First-principles data

| formula | space group | system | theory | relative coherence contribution to the lattice thermal conductivity at 600 K (BTE, machine-learned potential) [%] | relative weight of the four-phonon channel in the scattering of phonons that carry heat, from MLIP-based Boltzmann transport at 600 K [%] | thermal-conductivity-weighted median phonon mean free path at 600 K from the BTE with a machine-learning interatomic potential [nm] |
|---|---|---|---|---|---|---|
| YVO4 | I41/amd | temperature: 600 | Boltzmann equation in PET-MAD, on a structure that the potential relaxed and DFT didn't | 13 | 16 | 9.9 |